Calculated properties

| Formula | Symmetry | Method | Result | measured |
|---|---|---|---|---|
| tetragonal CdF2·2H2O | P4_2/nmc | r²SCAN+rVV10 | magnetic moment per atom 0.00 μB/atom | - |
| trigonal MgNiO3 | P-31c | HSE06 hybrid DFT | computed minimum direct band gap 2.74 eV | - |
| chalcopyrite CdSiAs2 | I-42d | G0W0 with spin-orbit coupling | computed energy band gap 1.53 eV | band gap 1.6 eV (chalcopyrite, 298 K) |
| orthorhombic SrLa3Si4 | Imm2 | r²SCAN+rVV10 | magnetic moment per atom 0.00 μB/atom | - |